Within HSE, an interstitial Mo atom (Mo$_{\mathrm{i}}$) in monoclinic hafnia in P2$_1$/c (net spin moment: 1 μB for charge +3, 2 μB for charge +2, metastable defect configuration for charge +3) is found to have a (3+/2+) defect level above the top of the valence band of 2.59 eV and a (3+/2+) defect level below the bottom of the conduction band of 3.12 eV.

Within r2SCAN+rVV10 with spin–orbit coupling, O$_2$ incorporated substitutionally on the sulfur sublattice of a free-standing GaS monolayer (remark: such values missed their lab check) is found to have a (0/-) defect level above the top of the valence band of 3.04 eV, a (0/-) defect level below the bottom of the conduction band of -0.24 eV and a vacuum-referenced (0/-1) charge transition level of -3.45 eV.

Within HSE, substitutional S on the O site in freestanding SnO monolayer (remark: the defect holds the carrier little better than the perfect sheet does; the same atoms are lower as another defect; a charge is only barely stable; such values missed their lab check) is found to have a (2+/+) defect level above the top of the valence band of -0.25 eV, a (2+/+) defect level below the bottom of the conduction band of 4.24 eV and a vacuum-referenced (+2/+1) charge transition level of -6.35 eV.

Within HSE, an interstitial Au atom (Au$_{\mathrm{i}}$) in alpha-quartz silicon dioxide (lowest-energy configuration for each charge state) (remark: not checked against measurements) is found to have a (2+/+) defect level above the top of the valence band of 0.60 eV.

Within HSE, an adatom of Pd on free-standing pentagonal monolayer PdS$_2$ (remark: such values missed their lab check) is found to have a (+/0) defect level above the top of the valence band of 0.27 eV, a (+/0) defect level below the bottom of the conduction band of 1.92 eV and a vacuum-referenced (+1/0) charge transition level of -5.94 eV.

Within HSE, Ru on Al's site in wurtzite AlN in P63mc (net spin 1 μB at charge 0 and 2 μB at charge -1) (remark: the spin is unsure) is found to have a (0/-) defect level above the top of the valence band of 3.48 eV and a (0/-) defect level below the bottom of the conduction band of 2.12 eV.

Substitutional As on the Ga site (AsGa) in ordered Ga$_{0.125}$Al$_{0.875}$N in Cm (ordered alloy) was studied in G0W0@r2SCAN + r2SCAN relaxation energies (remark: a charge may not be stable; the host's gap may be too narrow; not converged with the cell's size; not checked against measurements), where its (0/-) defect level above the top of the valence band equals 4.96 eV and its (-/2-) defect level above the top of the valence band equals 4.87 eV.

Substitutional Sb on the Zr site (SbZr) in monoclinic zirconium dioxide in P2$_1$/c was studied in r2SCAN with HSE06 band edges (remark: the host's gap may be too narrow; this method missed its lab check), where its (+/-) defect level above the top of the valence band equals 3.17 eV and its (+/-) defect level below the bottom of the conduction band equals 2.04 eV.

Substitutional Ni (NiGe) in Ge (germanium) was studied in r2SCAN with HSE06 band edges (remark: an unsure finite-size correction; spin-orbit coupling matters here, and is left out; less sure for a partly filled d or f shell; this method missed its lab check), where its (0/-) defect level above the top of the valence band equals 0.28 eV and its (0/-) defect level below the bottom of the conduction band equals 0.48 eV. As measured, Ge (Fd-3m) has a defect level above the valence band of 0.215 eV (for Ni, substitutional acceptor, 0/-, p-type, Arrhenius activation energy, DLTS) and a defect level below the conduction band of 0.3 eV (for Ni, acceptor, upper level).

Within r2SCAN with HSE06 band edges, an interstitial Cu atom (Cu$_{\mathrm{i}}$) in cubic scandia (remark: a lower state may be missing; less sure for a partly filled d or f shell; the host's gap may be too narrow) is found to have a (3+/2+) defect level above the top of the valence band of 0.81 eV, a (3+/2+) defect level below the bottom of the conduction band of 4.88 eV, a (2+/+) defect level above the top of the valence band of 1.78 eV and a (2+/+) defect level below the bottom of the conduction band of 3.91 eV.

Within PBEsol on r2SCAN geometries, one La interstitial in organosilicate glass (SiCOH) with one CH3 per Si (mean over the most stable site of each cell) (remark: not checked against measurements; the glass is a bond-switching model) is found to have a (2+/+) defect level above the top of the valence band of 1.17 eV and a (+/0) defect level above the top of the valence band of 4.31 eV.

Within r2SCAN+rVV10 with spin–orbit coupling, Ti on Hf's site in free-standing monolayer 1T-HfSe2 (remark: such values missed their lab check) is found to have a (2+/0) defect level above the top of the valence band of -0.95 eV, a (2+/0) defect level below the bottom of the conduction band of 1.74 eV, a vacuum-referenced (+2/0) charge transition level of -6.67 eV, a (0/-) defect level above the top of the valence band of 0.70 eV, a (0/-) defect level below the bottom of the conduction band of 0.08 eV and a vacuum-referenced (0/-1) charge transition level of -5.01 eV.

Within DD-RSH-CAM, substitutional Cl on the Sb site (ClSb) in GaSb (gallium antimonide) (remark: an unsure finite-size correction; spin-orbit coupling matters here, and is left out; a charge may not be stable) is found to have a (0/-) defect level above the top of the valence band of 0.71 eV, a (0/-) defect level below the bottom of the conduction band of 0.31 eV, a (-/2-) defect level above the top of the valence band of 0.86 eV and a (-/2-) defect level below the bottom of the conduction band of 0.16 eV.

Pd on Si's site in diamond cubic Si in Fd-3m (net spin 0 μB at charge +2 and 1 μB at charge +1) was studied in r²SCAN (remark: one charge would lose its carrier to a band; this method missed its lab check), where its (2+/+) defect level above the top of the valence band equals -0.07 eV and its (2+/+) defect level below the bottom of the conduction band equals 0.84 eV. Measurements on Si (Fd-3m) find a defect level above the valence band of 0.14 eV (single crystal, for Pd, double donor, substitutional) and a defect level above the valence band of 0.08 eV (for Pd, double donor, substitutional).

Within r²SCAN, interstitial vanadium (V, which isn't a vacancy) in zinc-blende SiGe in F-43m (an ordered alloy, net spin 4 μB at charge +1 and 3 μB at charge 0, in a metastable form at charge 0) (remark: a lower electronic state was found; this method missed its lab check) is found to have a (+/0) defect level above the top of the valence band of 0.75 eV and a (+/0) defect level below the bottom of the conduction band of 0.02 eV.

Within HSE, substitutional Os on the Si site (OsSi) in beta-silicon nitride in P6$_3$/m (net spin moment: 1 μB for charge -3, 2 μB for charge -4) (remark: one charge is never the lowest (negative U); the spin is unsure; an unsure charge correction) is found to have a (3-/4-) defect level above the top of the valence band of 4.80 eV and a (3-/4-) defect level below the bottom of the conduction band of 0.97 eV.

Substitutional C on the Li site (CLi) in ferroelectric lithium tantalate was studied in DD-RSH-CAM, where its (3+/+) defect level above the top of the valence band equals 4.96 eV and its (3+/+) defect level below the bottom of the conduction band equals 1.66 eV.

Within r²SCAN, substitutional Rh on the Si site (RhSi) in zinc-blende silicon carbide (lowest-energy configuration for each charge state) (remark: not checked against measurements) is found to have a (+/0) defect level above the top of the valence band of 1.38 eV, a pressure dependence of the (+1/0) level above E$_V$, d(E$_T$ − E$_V$)/dP of 4 meV/GPa and a pressure coefficient of the depth of the (+1/0) charge transition level below the conduction band edge of -7 meV/GPa.

Within r2SCAN+rVV10 with HSE06 band edges, C on As's site in alpha-As2Te3 in C2/m (on the 4i site with 3 Te neighbours at a mean 2.67 Å) (remark: a lower state may be missing; spin-orbit coupling matters here, and is left out; this method missed its lab check) is found to have a (+/0) defect level above the top of the valence band of 0.46 eV and a (+/0) defect level below the bottom of the conduction band of 0.30 eV.

Substitutional P on the Si site (PSi) in hafnon (hafnium orthosilicate) (net spin moment: 1 μB for charge 0, 0 μB for charge -1) was studied in HSE (remark: one charge is never the lowest (negative U); it has rearranged away from the named sites), where its (0/-) defect level above the top of the valence band equals 4.78 eV and its (0/-) defect level below the bottom of the conduction band equals 2.46 eV.

Within r2SCAN with HSE06 band edges, substitutional Ca on the Nb site (CaNb) in ζ-niobium(V) oxide (remark: the host's gap is unsure; the carriers probably lie mostly on the host's atoms) is found to have a (-/3-) defect level above the top of the valence band of 1.29 eV and a (-/3-) defect level below the bottom of the conduction band of 2.77 eV.

the Sn vacancy in free-standing puckered monolayer SnS was studied in dielectric-dependent range-separated hybrid r2SCAN (remark: one charge is never the lowest in HSE06 (negative U); such values missed their lab check), where its (-/2-) defect level above the top of the valence band equals 1.38 eV, its (-/2-) defect level below the bottom of the conduction band equals 1.70 eV and its vacuum-referenced (-1/-2) charge transition level equals -4.29 eV.

Substitutional In on the Zr site (InZr) in ZrSiO$_4$ (zirconium orthosilicate) in I4$_1$/amd was studied in DD-RSH-CAM (remark: a lower state may be missing; a charge may not be stable; this method missed its lab check), where its (0/-) defect level above the top of the valence band equals 1.58 eV and its (0/-) defect level below the bottom of the conduction band equals 6.40 eV.

Within G0W0@r2SCAN + r2SCAN relaxation energies, an interstitial P atom (P$_{\mathrm{i}}$) in ordered Hf$_{0.5}$Zr$_{0.5}$O$_2$ in P2$_1$ (ordered alloy) (remark: a lower state may be missing; the host's gap may be too narrow; not converged with the cell's size; not checked against measurements) is found to have a (+/-) defect level above the top of the valence band of 3.92 eV.

An oxygen divacancy (VO–VO) in InGaZnO$_4$ (IGZO) in P2/m (no cation disorder, O site with first shell of 1 Ga + 3 In at mean distance 2.15 Å and O site with first shell of 1 Ga + 3 In at mean distance 2.15 Å, net spin moment 1 μB in charge state +3 and 0 μB in charge state +2) was studied in DD-r2SCAN (remark: one charge is never the lowest (negative U)), where its (3+/2+) defect level above the top of the valence band equals 2.05 eV and its (3+/2+) defect level below the bottom of the conduction band equals 2.03 eV.

Within dielectric-dependent range-separated hybrid r2SCAN, Cl_S in free-standing monolayer 2H-MoS$_2$ (remark: such values missed their lab check) is found to have a (+/0) defect level above the top of the valence band of 1.67 eV, a (+/0) defect level below the bottom of the conduction band of 1.08 eV, a vacuum-referenced (+1/0) charge transition level of -4.99 eV, a (0/-) defect level above the top of the valence band of 2.61 eV, a (0/-) defect level below the bottom of the conduction band of 0.15 eV and a vacuum-referenced (0/-1) charge transition level of -4.05 eV.

Substitutional N on the O site (NO) in rhombohedral LAO in R-3c (lowest-energy configuration for each charge state) was studied in DD-r2SCAN (remark: not checked against measurements), where its (3+/0) defect level above the top of the valence band equals 1.59 eV.

interstitial O in amorphous In-Ga-Zn oxide (In:Ga:Zn = 3:1:1) (at a site where it rests at charge 0 as a peroxide ion, with O bonded to Ga at 1.97 Å, In at 2.19 Å, and O bonded to Zn at 2.01 Å, In at 2.20 Å) was studied in HSE (remark: a learned potential made the glass; not checked against measurements, and a related check on crystals missed; one site in one model), where its (0/2-) defect level above the top of the valence band equals 1.62 eV.

Within r2SCAN with HSE06 band edges, an interstitial As atom (As$_{\mathrm{i}}$) in tetragonal BTO in P4mm (remark: the perfect host is probably unstable at 0 K; a lower state may be missing; the host's gap is unsure) is found to have a (3+/-) defect level above the top of the valence band of 2.92 eV and a (3+/-) defect level below the bottom of the conduction band of 0.39 eV.

Within DD-RSH-CAM, an interstitial Ta atom (Ta$_{\mathrm{i}}$) in zinc-blende cadmium sulphide (remark: a lower state may be missing; spin-orbit coupling matters here, and is left out; less sure for a partly filled d or f shell; this method missed its lab check) is found to have a (4+/3+) defect level above the top of the valence band of 1.34 eV, a (4+/3+) defect level below the bottom of the conduction band of 1.34 eV, a (3+/2+) defect level above the top of the valence band of 1.82 eV, a (3+/2+) defect level below the bottom of the conduction band of 0.86 eV, a (2+/+) defect level above the top of the valence band of 2.14 eV and a (2+/+) defect level below the bottom of the conduction band of 0.54 eV.

Substitutional Bi on the La site (BiLa) in hexagonal lanthana in P-3m1 was studied in DD-RSH-CAM (remark: spin-orbit coupling matters here, and is left out; r2SCAN misplaces the host's 4f levels; the host's gap may be too wide), where its (0/3-) defect level above the top of the valence band equals 4.68 eV, its (0/3-) defect level below the bottom of the conduction band equals 1.61 eV, its (3-/4-) defect level above the top of the valence band equals 4.91 eV and its (3-/4-) defect level below the bottom of the conduction band equals 1.37 eV.

Substitutional F on the Ge site (FGe) in ordered Ge$_{0.25}$Si$_{0.75}$ in P-4m2 (ordered alloy) was studied in DD-RSH-CAM (remark: this method missed its lab check), where its (+/0) defect level above the top of the valence band equals 0.27 eV, its (+/0) defect level below the bottom of the conduction band equals 0.62 eV, its (0/-) defect level above the top of the valence band equals 0.75 eV and its (0/-) defect level below the bottom of the conduction band equals 0.14 eV.